{"compound": "tetragonal TlBiO2", "space_group": "I-4, #82", "method": "r2SCAN+rVV10", "E_f [eV/atom]": -1.00}
{"compound": "orthorhombic V4Cr8B16H", "space_group": "Cmm2, #35", "system": "non-spin-polarized", "method": "DFT (r2SCAN)", "E_f [eV/atom]": -0.51}
{"compound": "double perovskite Ba2MgTeO6", "method": "DFT (r2SCAN)", "E_f [eV/atom]": -2.52}
{"compound": "cubic Y2MgSe4", "space_group": "Fd-3m, #227", "method": "r2SCAN+rVV10", "E_f [eV/atom]": -1.98}
{"compound": "orthorhombic CaNiGe", "space_group": "Pnma, #62", "method": "r2SCAN+rVV10", "E_f [eV/atom]": -0.55}
{"compound": "tetragonal BaAlSi", "space_group": "P4/nmm, #129", "method": "DFT-PBE", "E_f [eV/atom]": -0.33}
{"compound": "rhombohedral lead scandium tantalate (Pb2ScTaO6)", "space_group": "R3, #146", "method": "DFT (r2SCAN)", "E_f [eV/atom]": -2.60}
{"compound": "hexagonal BaAuSi", "space_group": "P63/mmc, #194", "method": "DFT (r2SCAN)", "E_f [eV/atom]": -0.66}
{"compound": "rhombohedral SrNiF6", "space_group": "R-3m, #166", "method": "DFT (r2SCAN)", "E_f [eV/atom]": -2.74}
{"compound": "InSnF3", "space_group": "R-3", "method": "optB86b-vdW", "E_f [eV/atom]": -2.09}
{"compound": "monoclinic Na7Lu8AuS16", "space_group": "P2, #3", "method": "DFT (r2SCAN)", "E_f [eV/atom]": -2.01}
{"compound": "ThSiSe", "space_group": "I4/mmm", "method": "r2SCAN+rVV10", "E_f [eV/atom]": -1.37}